DFT results

At the transition-state theory on ωB97M-V//r2SCAN+rVV10 level, the reaction O-[C3H9Si]* + Ru(EtCp)2 → O-Ru(EtCp)* + [C3H9Si]EtCp (Ru(EtCp)2 = bis(ethylcyclopentadienyl)ruthenium) at a full inhibitor layer of (dimethylamino)trimethylsilane (bound by SiMe3(NMe2) + H* → SiC3H9* + C2H7N; 3.1 per nm²), less one molecule per cell, on m-HfO$_{2}$(-111) with surface hydroxyls present as bridging OH (2.3 nm⁻²) and terminal OH (2.3 nm⁻²) (1.31 nm² periodic slab, gas held at 10 Pa) (remark: not checked against measurements; from a constrained structure, not a true saddle; the final products' energy is unknown; the reference layer relaxed to a lower form; with estimated vibrations) shows a lg(r$_{net}$ / s⁻¹) per site, competing pathways excluded, T = 150 °C of -49.4, a lg(r$_{net}$ / s⁻¹) per site, competing pathways excluded, T = 250 °C of -40.2 and a lg(r$_{net}$ / s⁻¹) per site, competing pathways excluded, T = 350 °C of -33.9.